Computed values

## ordered Ca2AlGeAs0.5P0.5 (Pm), constrained to the Sr4Al2Ge2AsP lattice
mTASK results
median optical transition energy: 3.739 eV

## O2Sr (Pnma), +1.6% (001) biaxial strain
PBEsol results
median optical transition energy: 9.588 eV
strain energy E_s: 2.234 meV per atom
⟨σ_∥⟩ (tension positive): 1.419 GPa